Computed values

HgPbZn8Se6Te4 (C2) by PET-OMat-S (machine-learned potential) -> ΔHf -0.5 eV atom⁻¹
BaAl2TiO6 (R3), R3-ordered, unlike-pair fraction 33% by r2SCAN meta-GGA -> ΔHf -3.3 eV atom⁻¹
PtIr2Si2 (P-3m1) by TM -> ΔHf -0.6 eV atom⁻¹
Ag2HgSiSeTe3 (Cm) by DFT (PBEsol) -> ΔHf -0.1 eV atom⁻¹
La2CoPtGa4Al8 (I4/mmm) by PET-OMat-S (machine-learned potential) -> ΔHf -0.6 eV atom⁻¹
aluminum orthotantalate (AlTaO4) (Cmc21) by SevenNet-l3i5 (machine-learned potential) -> ΔHf -2.7 eV atom⁻¹
HfMnRhCu (P-42m) by DFT (PBEsol) -> ΔHf -0.2 eV atom⁻¹
GeP2O6F2 (P-3) by rev-vdW-DF2 -> ΔHf -2.3 eV atom⁻¹